[DFT-HSE06] elemental silicon-I, Fᵢ-v_Si associate, charge 0, spin 1/2, about Cs symmetry, nucleus: Si with 4 Si at 2.36 Å, 5.85 Å from the atom with the most spin, mean of 2 alike (remark: the isotropic part lacks core polarization): principal ²⁹Si hyperfine value (smallest in size) = -14.3 MHz, principal ²⁹Si hyperfine value (middle in size) = -14.8 MHz, principal ²⁹Si hyperfine value (largest in size) = -20.9 MHz
[optB88-vdW//rev-vdW-DF2] CH₃ adspecies on the Si termination of Mo₅Si₃(110) (remark: the same calculation in rev-vdW-DF2 missed its lab check on binding energies): harmonic free energy of adsorption at 10 Pa (200 °C) = -1.03 eV, harmonic free energy of adsorption at 10 Pa (300 °C) = -0.78 eV, harmonic free energy of adsorption at 10 Pa (400 °C) = -0.53 eV
[r²SCAN+rVV10//rev-vdW-DF2] ring opening of adsorbed cyclo[C(CHC)CHCHCHCH] to CHCHCHCHCCHC* on Ni(111) (remark: the same calculation in rev-vdW-DF2 missed its lab check): activation barrier from the adsorbed reactant = 0.95 eV
[optB88-vdW//rev-vdW-DF2] SiHCl adsorbed on Si-terminated Mo3Si(110) (remark: the same calculation in rev-vdW-DF2 missed its lab check; some starts fell apart, so it may be short-lived): formation energy (against SiH4(g), HCl(g) and H2(g)) = -1.71 eV
[DD-r²SCAN] monoclinic hafnium dioxide in P2₁/c, Pb_Hf defect, spin state with total moment 1 μB for defect charge +1 and 0 μB for defect charge 0 (remark: from an extrapolated curve; such values missed their lab check): relaxation energy (charge +1, from the geometry of charge 0) = 1.15 eV, Huang Rhys factor (charge +1, from the geometry of charge 0) = 37
[HSE06-D3(BJ)//r²SCAN+rVV10] unpassivated, adsorbate-free p(2x2) Ge(100) with asymmetric surface dimers, B2H6 adsorbed, 1.28 nm² periodic slab model (remark: not checked against measurements): molecular adsorption energy (negative if bound) = -0.46 eV
[LAK on r²SCAN geometries] amorphous InGaZnO_x (In/Ga/Zn molar ratio 3/1/2), O atom (bonded to 2 In, 1 Ga and 1 Zn; 3.33 Å from the defect) at interstitial H (charge +1; as a hydroxyl; nearest metals In at 2.5 Å, Zn at 2.5 Å, Zn at 2.5 Å, Ga at 2.7 Å and Ga at 3.0 Å) (remark: such values missed their lab check; a learned potential made the glass): quadrupole coupling C_Q of ¹⁷O = 2.17 MHz
[DFT-r2SCAN] 3C-SiC in F-43m, interstitial H next to interstitial H, in its lowest form at each charge (remark: the pair may not be bound; not checked against measurements): lowest principal value of the elastic dipole (positive if it expands the crystal) (charge +2, Fermi level at the valence band top) = -0.7 eV, middle principal value of the elastic dipole (positive if it expands the crystal) (charge +2, Fermi level at the valence band top) = 10.5 eV, highest principal value of the elastic dipole (positive if it expands the crystal) (charge +2, Fermi level at the valence band top) = 11.9 eV
[ωB97M-V/C-PCM//B3LYP-D4] OH⁻-mediated Ge–Si bond scission in the SiGe model cluster GeH₂(OH)-SiH₃ in water, 3 extra explicit H2O, [etchant] = 1 M, associative pathway (remark: this method missed its lab check; the change with temperature is unreliable; ωB97M-V's barriers for Ge and SiGe are far above those from measured etch rates): log10 of the Eyring rate per bond in s⁻¹ (80 °C, 1 mol/L of etchant) = -0.2
[DFT-r2SCAN] the Σ11 (113)[1-10] symmetric tilt grain boundary in rock-salt TiC: radius of the largest interstitial hole, to the nearest nucleus = 1.92 Å
[HISS] O vacancy holding two H in amorphous In-Ga-Zn oxide (In:Ga:Zn = 4:2:3) (remark: a learned potential made the glass; not checked against measurements; in r2SCAN it would probably ionise first at some sites; a larger cell would probably lower r2SCAN's barrier at most sites): standard deviation over sites of the lowest single-hop barrier (charge 0, from two H on metals to H2) = 0.36 eV
[ωB97M-V//ωB97X-D3(BJ)] production of OH⁻ plus CoCl₂ by dissociative attachment of a free electron to vapor-phase CoCl₂(OH) (remark: not checked against measurements): thermochemical threshold energy at 0 K = 0.02 eV